With RPBE//rev-vdW-DF2, we obtain for the reaction MoH2Cp2* + H* → MoHCp2* + H2* on Mo(110) (remark: only an estimate, as no saddle converged) an activation energy relative to the separately adsorbed reactants of 1.30 eV.
Calculations on cyclo[C(CH₂CH₃)CH(O)CHCHCHCH]* + O* → cyclo[C(CH₂CH₂)CH(O)CHCHCHCH]* + OH* on Ru(10-15) with optB88-vdW//rev-vdW-DF2 (remark: the same calculation in rev-vdW-DF2 missed its lab check) yield an activation energy relative to the separately adsorbed reactants of 1.70 eV.